DFT results

Within PBE0-D3(BJ), gaseous [MnBr2]2 (remark: a ground state's spin is unsure) is found to have a permanent electric dipole moment of 0.00 D, an E(HOMO) of -7.87 eV, a calculated frontier orbital energy gap of 5.33 eV, a zero-point vibrational energy of 10.4 kJ mol⁻¹, a standard molar entropy at 298 K of 457 J/(mol K) and a harmonic frequency of the strongest IR band of 327 1/cm.
Within ωB97M-V without VV10//ωB97X-D3(BJ), gaseous FeS (name: iron monosulfide) is found to have a permanent electric dipole moment of 6.30 D.
gaseous HfCl3F was studied in ωB97X-D3(BJ), where its magnitude of the dipole moment equals 0.04 D.
Within PBE0-D3(BJ), gaseous Ru(thd)3 (thd: 2,2,6,6-tetramethyl-3,5-heptanedionato) is found to have a permanent electric dipole moment of 0.76 D, an E(HOMO) of -5.41 eV, a calculated frontier orbital energy gap of 3.18 eV, a zero-point vibrational energy of 2231.3 kJ mol⁻¹, a standard molar entropy at 298 K of 1087 J/(mol K) and a harmonic frequency of the strongest IR band of 1564 1/cm.
gaseous SiF3(OCH2CF3) (name: trifluoro(2,2,2-trifluoroethoxy)silane) was studied in ωB97M-V without VV10//ωB97X-D3(BJ), where its permanent electric dipole moment equals 2.23 D.
Within rev-vdW-DF2, gaseous Ru(C14H24OSi2)(CO)3 (C14H24OSi2 has SMILES C[Si](C)(C)C1=C2CCCC2=C([Si](C)(C)C)C1=O) (from the crystal with space group P212121, 4 formula units per primitive cell) is found to have a dipole moment magnitude of 4.32 D and an average Ru–C bond length of 2.155 Å.
gaseous GeMeF (name: fluoro(methyl)germanium) was studied in ωB97M-V without VV10//ωB97X-D3(BJ), where its permanent electric dipole moment equals 2.23 D.
Within PBE0-D3(BJ), gaseous Si(SiMe3)(NMe2)3 is found to have a permanent electric dipole moment of 0.33 D, an E(HOMO) of -5.71 eV, a calculated frontier orbital energy gap of 5.42 eV, a zero-point vibrational energy of 946.1 kJ mol⁻¹, a standard molar entropy at 298 K of 647 J/(mol K) and a harmonic frequency of the strongest IR band of 2968 1/cm.
Within PBE0-D3(BJ), gaseous InF is found to have a permanent electric dipole moment of 3.24 D, an E(HOMO) of -7.55 eV, a calculated frontier orbital energy gap of 5.92 eV, a zero-point vibrational energy of 3.1 kJ mol⁻¹, a standard molar entropy at 298 K of 236 J/(mol K) and a harmonic frequency of the strongest IR band of 525 1/cm.
gaseous Ni(iPr-dad)2 (iPr-dad: 1,4-diisopropyl-1,4-diazabutadiene) was studied in PBE0-D3(BJ), where its dipole moment (magnitude) equals 0.10 D, its HOMO energy (E_HOMO) equals -4.38 eV, its calculated HOMO-LUMO gap (E_LUMO − E_HOMO) equals 2.81 eV, its ZPE equals 1226.6 kJ mol⁻¹ and its standard molar entropy at 298 K equals 709 J/(mol K).
Within PBE0-D3(BJ), gaseous SiMe3(dmp) (dmp: 3-dimethylaminopropyl) is found to have a permanent electric dipole moment of 0.46 D, an E(HOMO) of -6.15 eV, a calculated frontier orbital energy gap of 5.90 eV, a zero-point vibrational energy of 731.0 kJ mol⁻¹, a standard molar entropy at 298 K of 511 J/(mol K) and a harmonic frequency of the strongest IR band of 2931 1/cm.
gaseous LaFCl2 was studied in PBE0-D3(BJ), where its permanent electric dipole moment equals 2.84 D, its E(HOMO) equals -8.71 eV, its calculated frontier orbital energy gap equals 6.37 eV, its zero-point vibrational energy equals 8.2 kJ mol⁻¹, its standard molar entropy at 298 K equals 355 J/(mol K) and its harmonic frequency of the strongest IR band equals 540 1/cm.
Within scalar-relativistic r2SCAN, a pair of neutral Li and Be atoms in vacuum (positive sign corresponds to δ+ on Be, lowest electronic state obtained) is found to have an electric dipole moment μ(r = 0.6 Å) of -1.16 D, an electric dipole moment μ(r = 0.7 Å) of -1.41 D, an electric dipole moment μ(r = 0.8 Å) of -1.62 D, an electric dipole moment μ(r = 0.9 Å) of -1.78 D, an electric dipole moment μ(r = 1 Å) of -1.88 D and an electric dipole moment μ(r = 1.1 Å) of -1.92 D.
Within ωB97M-V without VV10//ωB97X-D3(BJ), gaseous SiH3(OEt) (name: ethoxysilane) is found to have a permanent electric dipole moment of 1.16 D.
a pair of neutral B and Ba atoms in vacuum (positive sign corresponds to δ+ on Ba, lowest electronic state obtained) was studied in scalar-relativistic r2SCAN, where its electric dipole moment μ(r = 1.6 Å) equals 6.79 D, its electric dipole moment μ(r = 1.8 Å) equals 6.87 D, its electric dipole moment μ(r = 2 Å) equals 5.53 D and its electric dipole moment μ(r = 2.2 Å) equals 5.53 D.
gaseous MgI was studied in PBE0-D3(BJ), where its permanent electric dipole moment equals 3.28 D, its E(HOMO) equals -5.68 eV, its calculated frontier orbital energy gap equals 2.75 eV, its zero-point vibrational energy equals 1.8 kJ mol⁻¹, its standard molar entropy at 298 K equals 253 J/(mol K) and its harmonic frequency of the strongest IR band equals 308 1/cm.
gaseous SiF2 (name: silicon difluoride) was studied in ωB97M-V without VV10//ωB97X-D3(BJ), where its permanent electric dipole moment equals 1.28 D and its mean static electronic polarizability ⟨α⟩ equals 4.29 Å3.
gaseous SiH2(N(CH3)2)(OCHO) was studied in ωB97X-D3(BJ), where its magnitude of the dipole moment equals 1.55 D.
Within PBE0-D3(BJ), gaseous SnMe3(NH2) is found to have a permanent electric dipole moment of 1.19 D, an E(HOMO) of -6.73 eV, a calculated frontier orbital energy gap of 6.27 eV, a zero-point vibrational energy of 348.6 kJ mol⁻¹, a standard molar entropy at 298 K of 420 J/(mol K) and a harmonic frequency of the strongest IR band of 532 1/cm.
Within scalar-relativistic r2SCAN, a pair of neutral Al and Nb atoms in vacuum (positive sign corresponds to δ+ on Nb, lowest electronic state obtained) is found to have an electric dipole moment μ(r = 0.5 Å) of 3.05 D, an electric dipole moment μ(r = 0.6 Å) of 4.80 D, an electric dipole moment μ(r = 0.7 Å) of 5.10 D, an electric dipole moment μ(r = 0.8 Å) of 3.99 D, an electric dipole moment μ(r = 0.9 Å) of 2.57 D and an electric dipole moment μ(r = 1 Å) of 2.13 D.
an isolated pair of neutral Rh and Hg atoms (lowest electronic state found, positive if the Hg end is positive) was studied in scalar-relativistic r2SCAN, where its electric dipole moment μ(r = 0.4 Å) equals 0.46 D, its electric dipole moment μ(r = 0.45 Å) equals -2.15 D, its electric dipole moment μ(r = 0.5 Å) equals -5.31 D, its electric dipole moment μ(r = 0.6 Å) equals -1.62 D, its electric dipole moment μ(r = 0.7 Å) equals -1.47 D and its electric dipole moment μ(r = 0.8 Å) equals -1.18 D.
Within PBE0-D3(BJ), gaseous AlHMe2 is found to have a permanent electric dipole moment of 0.67 D, an E(HOMO) of -7.76 eV, a calculated frontier orbital energy gap of 6.87 eV, a zero-point vibrational energy of 201.6 kJ mol⁻¹, a standard molar entropy at 298 K of 316 J/(mol K) and a harmonic frequency of the strongest IR band of 776 1/cm.
gaseous ScI2 (name: scandium diiodide) was studied in ωB97M-V without VV10//ωB97X-D3(BJ), where its permanent electric dipole moment equals 0.14 D.
gaseous Zn(C2H5)Cl was studied in ωB97X-D3(BJ), where its magnitude of the dipole moment equals 2.61 D.
gaseous SiHCl2SiClF2 was studied in ωB97X-D3(BJ), where its magnitude of the dipole moment equals 1.01 D.
Within rev-vdW-DF2, gaseous Ga2(C6H12NO)2(Me)4 (C6H12NO has SMILES CC([O-])=NC(C)(C)C) (from the crystal with space group P-1, hypothetical packing copied from the Al analogue) (remark: a free molecule has an imaginary mode) is found to have a dipole moment magnitude of 0.45 D, an average Ga–N bond length of 2.160 Å, an average Ga–O bond length of 2.230 Å and an average Ga–C bond length of 1.966 Å.
Within PBE0-D3(BJ), gaseous Zn(C2H5)(dmap) (dmap: 1-dimethylamino-2-propoxide) is found to have a dipole moment (magnitude) of 3.77 D, a HOMO energy (E_HOMO) of -6.62 eV, a calculated HOMO-LUMO gap (E_LUMO − E_HOMO) of 6.25 eV, a ZPE of 622.0 kJ mol⁻¹ and a standard molar entropy at 298 K of 481 J/(mol K).
Within PBE0-D3(BJ), gaseous MoO2I is found to have a dipole moment (magnitude) of 2.26 D, a HOMO energy (E_HOMO) of -7.45 eV, a calculated HOMO-LUMO gap (E_LUMO − E_HOMO) of 3.51 eV, a ZPE of 17.2 kJ mol⁻¹ and a standard molar entropy at 298 K of 340 J/(mol K).
a pair of neutral Mg and Bi atoms in vacuum (positive sign corresponds to δ+ on Bi, lowest electronic state obtained) was studied in scalar-relativistic r2SCAN, where its electric dipole moment μ(r = 0.6 Å) equals 0.65 D, its electric dipole moment μ(r = 0.7 Å) equals 1.46 D, its electric dipole moment μ(r = 0.8 Å) equals -0.75 D, its electric dipole moment μ(r = 0.9 Å) equals -0.82 D, its electric dipole moment μ(r = 1 Å) equals -0.75 D and its electric dipole moment μ(r = 1.1 Å) equals -1.03 D.
gaseous MoO2(NEtMe) (name: (ethylmethylamido)dioxomolybdenum) was studied in ωB97M-V without VV10//ωB97X-D3(BJ), where its permanent electric dipole moment equals 5.48 D.
gaseous Al(SH)2 (name: bis(sulfanyl)aluminium) was studied in ωB97M-V without VV10//ωB97X-D3(BJ), where its permanent electric dipole moment equals 2.26 D.
Within PBE0-D3(BJ), gaseous B(GeH3)Cl2 is found to have a permanent electric dipole moment of 0.35 D, an E(HOMO) of -8.29 eV, a calculated frontier orbital energy gap of 6.15 eV, a zero-point vibrational energy of 77.4 kJ mol⁻¹, a standard molar entropy at 298 K of 351 J/(mol K) and a harmonic frequency of the strongest IR band of 946 1/cm.